r²SCAN predicts that Rh3BO6 (Pnma) has a magnetic moment of 0.0 μB/atom.
r²SCAN predicts that CuTiS2 (R3m) (remark: the magnetic order is undecided) has a magnetic moment of 0.1 μB/atom.
r²SCAN predicts that Sc6Ni15Si7 (R3m) (remark: the magnetic order is undecided) has a magnetic moment of 0.0 μB/atom.
r²SCAN predicts that CaNiH3 (Pm-3m) has a magnetic moment of 0.0 μB/atom.